First-principles data

crystal, system, theory, remark, "ΔE_sub (Hf from Hf(s), Si to Si(s)) [eV]", "seg. energy (ref. like site at depth 5.6 Å, negative favors this site) [eV]"
substitutional Hf at a top-layer Si site of the Si-terminated ZrSi2(021) surface, axes c < a < b, r2SCAN+rVV10 on rescaled rev-vdW-DF2 geometries, the same calculation in rev-vdW-DF2 missed its lab check on pure metals, 2.08, 0.49